First-principles data

## hydroxylated Al₂O₃(0001) of the α phase, with 15.3 bridging OH groups per nm², reaction O-H* + WCl6 → O-WCl5* + HCl (first ligand exchange), cell area 1.37 nm²
RPBE//r2SCAN+rVV10 results
remark: r2SCAN+rVV10 missed its lab check on barriers; a higher saddle may lie on the way; the saddle covers only a later part of the step
activation barrier (from the start of the path): 0.04 eV
transition-state energy (relative to the separated reactants): 0.88 eV

## amorphous SiO2 with 4.1 OH per nm², reaction O-H* + O-PCl2* → (O)2PCl* + HCl (later ligand exchange; following O-H* + PCl3 → O-PCl2* + HCl; the grafted P is bonded to one O of the surface), 1.45 nm² cell
ωB97M-V//r2SCAN+rVV10 results
remark: r2SCAN+rVV10 missed its lab check on barriers; one patch of a glass that a learned potential made
activation barrier: 1.40 eV
reverse barrier (from the adsorbed products): 1.45 eV

## Si(100)-(2×1), with one H on each dimer atom, reaction Si-H* + GaMe3 → Si-Me* + GaHMe2 (ligand's swap with surface hydrogen), 1.18 nm² cell
r2SCAN+rVV10 results
remark: not checked against measurements
activation barrier (from the adsorbed state): 1.10 eV
transition-state energy (relative to the separated reactants): 0.64 eV
reverse barrier (from the adsorbed products): 1.16 eV
overall barrier (largest rise from any state to a later one, desorption included): 1.10 eV

## otherwise adsorbate-free AlN(10-10) surface, reaction Ga(CH3)3(g) + NH2* → NH(Ga(CH3)2)* + CH4(g) (exchange with a surface group; the two bonds swap partners) at a surface Al atom, H on an adjacent N, 1.23 nm² surface cell
rev-vdW-DF2//r2SCAN+rVV10 results
remark: not checked against measurements; other bonds change too; the reference surface relaxed to a lower form; the surface rearranged as it relaxed
activation barrier (from an intermediate): 1.73 eV
transition-state energy (relative to the separated reactants): -0.98 eV
reverse barrier (from an intermediate): 1.64 eV

## NH₂/NH-terminated β-Si₃N₄(0001) (6.0 NH₂/nm², 6.0 NH/nm²), etch step (*N)2(*NH)SnF + HF(g) + H2O(g) → (*N)2SnF2···*NH2 + H2O(g) (HF adding across the Sn-N back bond (to *NH), with H2O as the proton's relay; Sn in place of the reacting Si atom), cell area 1.50 nm²
HSE06-D3(BJ)//r2SCAN+rVV10 results
remark: r2SCAN+rVV10 missed its lab check on barriers; a lower path may exist
activation barrier (from the adsorbed state): 1.24 eV

## dimerized Ge(100)-(2×1) with one terminal Ge-H bond per dimer atom, etch step (*Ge)2(*GeH)GeH + HCl(g) → (*Ge)2GeHCl + *GeH2 (HCl breaking the Ge-Ge dimer bond), cell area 1.28 nm²
r2SCAN+rVV10 results
remark: this method missed its lab check on barriers; a lower path may exist
activation barrier (from the adsorbed state): 1.40 eV
overall barrier (largest rise from any state to a later one): 1.40 eV

## hydroxylated anatase TiO₂(001) with 4.7 terminal OH/nm², reaction OH* + phenol → OPh* + H2O (surface group's replacement), 1.28 nm² supercell
r2SCAN+rVV10 results
remark: not checked against measurements
activation barrier (from the adsorbed state): 0.49 eV
transition-state energy (relative to the separated reactants): -0.42 eV
reverse barrier (from the adsorbed products): 0.22 eV
overall barrier (largest rise from any state to a later one, desorption included): 0.66 eV

## pristine Nb(110) surface, reaction WF6 → WF5* + F* (dissociative adsorption), 1.23 nm² supercell
r2SCAN+rVV10 results
remark: this method missed its lab check on barriers; a structure isn't fully relaxed; other bonds change too
activation barrier (from the start of the path): 0.05 eV
transition-state energy (relative to the separated reactants): -3.11 eV
reverse barrier: 2.37 eV

## a-Si:H with C_H = 10 at.% (simulation cell: H₁₂Si₁₀₈), reaction Si-Si + H2S → Si-SH + H-Si of one molecule with one Si-Si bond, at one 2.35 Å bond selected for its low-energy transition state, attacked Si coordinated to 4 Si, leaving Si to 4 Si at 99°, 104° and 119° to that bond
PBE0-D3(BJ) on r2SCAN+rVV10 geometries results
remark: barely checked against measurements; a learned potential made the glass; probably about 0.2 eV too low, to judge by coupled cluster on molecules; the highest of 2 saddles
activation barrier (from the molecule's lowest state beside the bond): 0.80 eV

## monoclinic ZrO₂(-111) fluorinated to 18.0 F nm⁻², etch step HF(g) → F (on 1 Zr) + H (on 1 O), with the surface's Zr-F and Zr-F formed, and O-Zr and Zr-F parted (HF splitting its H-F bond, starting over Zr and O), cell area 1.33 nm²
r2SCAN+rVV10 results
remark: not checked against measurements; a higher saddle may lie on the way; the saddle covers only a later part of the step; the surface is metastable, as it has a lower form
activation barrier (from the adsorbed state): 1.01 eV
transition-state energy (relative to the separated reactants): 0.22 eV

## bare Ta(110), reaction SiH4 → SiH3* + H* (dissociative adsorption), 1.23 nm² cell
r2SCAN+rVV10 results
remark: this method missed its lab check on barriers; a lower path may exist; no saddle was found
activation barrier (from the start of the path): 0.00 eV

## hydroxylated hexagonal La₂O₃(0001) (10.0 OH nm⁻²), reaction O-H* + ZrCl4 → O-ZrCl3* + HCl (first ligand exchange), 1.20 nm² supercell
r2SCAN+rVV10 results
remark: this method missed its lab check on barriers; a higher saddle may lie on the way
activation barrier (from an intermediate): 0.92 eV
transition-state energy (relative to the separated reactants): -3.07 eV
reverse barrier (from an intermediate): 0.88 eV
overall barrier (largest rise from any state to a later one, desorption included): 1.46 eV

## GaN(0001), with OH on three in four of the top Ga atoms and H2O on the rest, etch step *Ga + *OH + HF(g) + H2O(g) → *Ga-F + H2O(g) + H2O(g) (HF turning OH into H2O, with H2O as the proton's relay), 1.05 nm² cell
HSE06-D3(BJ)//r2SCAN+rVV10 results
remark: not checked against measurements; a barrierless path may exist; a lower path may exist; other bonds change too; the polar slab has an unscreened field; the surface is metastable, as it has a lower form
activation barrier (from the adsorbed state): 0.61 eV

## clean AlAs(110) surface, reaction H2S(g) → SH* + H* (dissociative adsorption; SH goes to the Al atom and H to the As atom) at two bonded surface atoms (bare Al and bare As), cell area 1.36 nm²
HSE06-D3(BJ)//r2SCAN+rVV10 results
remark: r2SCAN+rVV10 missed its lab check on barriers
activation barrier (from the adsorbed state): 0.96 eV
transition-state energy (relative to the separated reactants): -0.23 eV
reverse barrier: 1.15 eV

## clean InSb(110), reaction CBr4(g) → CBr3* + Br* (dissociative adsorption; CBr3 goes to the Sb atom and Br to the In atom) at two bonded surface atoms (bare In and bare Sb), 1.80 nm² cell
r2SCAN+rVV10 results
remark: this method missed its lab check on barriers; its electronic state is in doubt
activation barrier (from an intermediate): 0.52 eV
transition-state energy (relative to the separated reactants): -0.26 eV
reverse barrier: 1.99 eV

## clean w-ZnO(10-10), ligand transfer O* + GeF4 → O-GeF3* + F*, which hands F to a top Zn atom (originally bonded to 3 O), 1.34 nm² supercell
HSE06-D3(BJ)//r2SCAN+rVV10 results
remark: not checked against measurements; a higher saddle may lie on the way; the saddle covers only a later part of the step
activation barrier (from the adsorbed state): 0.88 eV
transition-state energy (relative to the separated reactants): -1.64 eV